hexagonal BeO (beryllium oxide) (P6_3mc), WZ, [10-10] tension, other σ_ij = 0 | RPBE (remark: not checked against measurements) | engineering tensile strain at peak stress 12.5 %
TiB2 (P6/mmm), AlB2-type structure, in tension along [10-10], other stresses relaxed | r²SCAN (remark: not checked against measurements) | engineering tensile strain at peak stress 15 %
cubic CuI (copper(I) iodide) (F-43m), under [111] uniaxial tensile stress | PBEsol (remark: not checked against measurements; the functionals may not fail in the same way) | engineering tensile strain at peak stress 15.6 %
hexagonal VSi2 (vanadium disilicide) (P6_222), C40, tension ∥ [10-10], all other σ_ij = 0 | PBEsol (remark: not checked against measurements) | engineering tensile strain at peak stress 16.2 %
CdTe (F-43m), in tension along [211], other stresses relaxed | r²SCAN (remark: not checked against measurements) | engineering tensile strain at peak stress 19 %